First-principles data

| Formula | Symmetry | Case | Method | Remark | Result |
|---|---|---|---|---|---|
| Co | P63/mmc | free-standing 0.58 nm diameter [0001] nanowire, 10 atoms per repeat | RPBE on rescaled PBEsol geometries | a lower magnetic state may have been missed | largest atomic magnetic moment 1.96 μB; lowest atomic magnetic moment (negative if opposed to the largest) 1.82 μB; net sum of the atomic magnetic moments (per 10-atom cell) 19.00 μB |
| the reaction Me-amd* + O* → CH3NC(CH3)NCH2* + OH* on Ru(0001) | - | Me-amd: N,N'-dimethylacetamidinate | RPBE//rev-vdW-DF2 | not checked against measurements | reaction energy (each species adsorbed separately) 0.35 eV |
| melt-quenched amorphous InGaZnO4 (quench rate 270 K/ps) | - | O atom (bonded to 3 In; 3.49 Å from the defect) at interstitial H (charge -1; as H on metal; nearest metals Ga at 1.7 Å, Zn at 1.8 Å, Zn at 2.6 Å, In at 3.0 Å and Ga at 3.1 Å) | LAK on r²SCAN geometries | such values missed their lab check; a learned potential made the glass; usually not the lowest form at this charge | quadrupole coupling C_Q of ¹⁷O 4.10 MHz |
| bare (100) face of TiN | - | reaction IMe → C5H7N2* + H* (by C-H scission, on the surface's metal atoms; IMe = 1,3-dimethylimidazol-2-ylidene), 1.16 nm² supercell, gas pressure 10 Pa | transition-state theory on optB88-vdW//r²SCAN+rVV10 | r2SCAN+rVV10 missed its lab check on sticking probabilities; assumes that the H is carried off | log10 of the net rate per site in s⁻¹, ignoring competing reactions (150 °C) -3.2; log10 of the net rate per site in s⁻¹, ignoring competing reactions (250 °C) -0.4; log10 of the net rate per site in s⁻¹, ignoring competing reactions (350 °C) -0.1; log10 of the net rate per site in s⁻¹, ignoring competing reactions (450 °C) -0.2 |
| monoclinic HfO2, space group P21/c, doped with scandium (12.5% of cation sites) and containing 3.12% compensating oxygen vacancies | - | in-plane lattice fixed to the polar phase's (111) plane at +2% biaxial strain, most stable orientation of this phase, one Hf28Sc4O62 special quasirandom structure | r²SCAN+rVV10 | - | mean Bader charge of Sc 2.11 e; mean Bader charge of Hf 2.71 e; mean Bader charge of O -1.36 e |
| amorphous indium gallium zinc oxide with an atomic ratio of In:Ga:Zn = 1:4:1 | - | In atom (bonded to 5 O; to 6 O without the defect; 2.51 Å from the defect) at an O vacancy (charge +2; the missing O was bonded to 1 In and 2 Ga; nearest metals Ga at 2.4 Å, In at 2.5 Å, Ga at 2.9 Å, Ga at 2.9 Å and Ga at 3.3 Å) | HSE06 on r²SCAN geometries | such values missed their lab check, which had only other elements; a learned potential made the glass | quadrupole coupling C_Q of ¹¹⁵In 228 MHz |
| Al site occupied by Si in a stack of amorphous Al2O3 between two Mo(110) contacts with an extra 6.2 O per nm² | - | site 2.9 Å from the electrode's outer plane (interface 1), 5 O neighbours, 8.9×10¹³ /cm² | DFT-r2SCAN | one site in one model; includes another atom's leaving its site; includes a wider rearrangement of the stack; only its sign was checked against measurements | shift of the electron barrier (positive if the effective work function rises) -0.28 eV |
| a free-standing (111) film of 10 cation layers cut from polar orthorhombic (Pca21) ZrO2 | - | polar axis c, with 1 × (OH⁻ added on the positive face and H⁺ added on the negative face) per 46 Å² cell | r²SCAN+rVV10 | not checked against measurements | effective coordination number in cation layer 7 (counted from the polarization's positive face) 6.8; effective coordination number in cation layer 8 (counted from the polarization's positive face) 6.8; effective coordination number in cation layer 9 (counted from the polarization's positive face) 6.7; effective coordination number in cation layer 10 (counted from the polarization's positive face) 5.8 |
| bond scission in a free C2H5 molecule to form CH3 and CH2 | - | parent molecule: ethyl radical | B2GP-PLYP-D3(BJ)//ωB97X-D3(BJ) | not checked against measurements | bond dissociation energy at 0 K 4.18 eV |
| cleavage of chlorine from surface-bound SiCl3I, with SiCl2I and Cl both staying adsorbed, on NiSi2(111) terminated by silicon | - | - | optB88-vdW//rev-vdW-DF2 | not checked against measurements | reaction energy (each species adsorbed separately) -1.13 eV |
| unsupported (-111) nanosheet comprising 5 cationic layers of m-HfO2 (P21/c) | - | bare slab subjected to a biaxial strain of +1.5% | PBEsol on r²SCAN+rVV10 geometries | not checked against measurements | surface energy (mean of both faces, relative to the equally strained crystal) 1.24 J/m2; energy relative to the bulk monoclinic (P21/c) phase without strain 365.4 meV per cation; energy of the equally strained crystal that it was cut from relative to the bulk monoclinic (P21/c) phase without strain 19.1 meV per cation; magnitude of the difference between its faces' vacuum levels 0.00 eV |
| non-crystalline Ga2O3 | - | O atom (neighbours Ga at 1.80 Å (which has 4 O), Ga at 1.89 Å (4 O), Ga at 2.22 Å (4 O); 2.21 Å from the defect) at an O vacancy (charge +1; the missing O was bonded to 3 Ga; nearest metals Ga at 1.5 Å, Ga at 1.8 Å, Ga at 2.3 Å, Ga at 3.2 Å and Ga at 3.3 Å) | LAK on r²SCAN geometries | a learned potential made the glass; this form is never the stable one in HSE06 | net s spin on the atom (in its PAW sphere) 0.006 electrons; net p spin on the atom (in its PAW sphere) 0.059 electrons |